First-principles data

compound	space group	theory	result
Ti$_{3}$MoCo$_{2}$	#123	SevenNet-0 (machine-learned potential)	max. Γ phonon freq. (computed cell) 221.5 cm⁻¹
NaPtPO4	I4/mcm	r2SCAN	max. Γ phonon freq. (computed cell) 1074 cm⁻¹
Al2S3	Cc	PBE0	max. Γ phonon freq. (computed cell) 510.6 cm⁻¹
BrI2LiNa2	Cmcm, #63	r2SCAN	max. Γ phonon freq. (computed cell) 179.5 cm⁻¹
γ-GeTe	Pnma	PBEsol	max. Γ phonon freq. (computed cell) 177.9 cm⁻¹
Ir4Sn7Pb	P-43m	r2SCAN	max. Γ phonon freq. (computed cell) 180.1 cm⁻¹; ΔH$_{mix}$ relative to IrSn$_{2}$ (Fm-3m) and IrPb$_{2}$ (Fm-3m) 7.484 meV/atom
CsRbHfCl2I4	Cm	PBEsol	max. Γ phonon freq. (computed cell) 291.0 cm⁻¹; ΔH$_{mix}$ relative to Rb$_{2}$HfCl$_{2}$I$_{4}$ (C2/m) and Cs$_{2}$HfCl$_{2}$I$_{4}$ (C2/m) 1.092 meV/atom
Rb$_{2}$NiO$_{2}$	#139	HSE06	max. Γ phonon freq. (computed cell) 843.9 cm⁻¹; maximum local spin moment 1.464 Bohr magnetons